Computed values

formula; space group; system; theory; result
Cu3Au-type MnNi3; -; -; r²SCAN; energy of the cheapest swap of two unlike atoms 1.05 eV
Ge1 S32 Ti15; No. 166; -; r2SCANh; net moment 0.00 μB per atom
Ba4Nb2WO12; R-3m; -; DD-RSH-CAM with spin-orbit coupling; computed excess of the least direct gap over the band gap by DD-RSH-CAM 0.00 eV
YAl2Si2; P-3m1; (10-11) surface; r²SCAN; surface energy 0.86 J/m²